Computed values

cubic Mo in No. 229, cleavage along a (100) plane doped with P at Mo sites, 2.52 P atoms/nm² (1 per 4 primitive surface cells), charge-neutral supercell, cleaved between atomic layers 1.58 Å apart / PBEsol on rescaled r2SCAN geometries (remark: not checked against measurements; may be of another magnetic state) / change in the work of rigid separation from the pure host value, per phosphorus atom: -1.97 eV / ideal cleavage strength (rigid separation, estimated at the opening where the r2SCAN stress peaks): 39.7 GPa / relative shift of the maximum traction from the pure-crystal value, estimated at the opening of maximum traction in r2SCAN: -6.0 %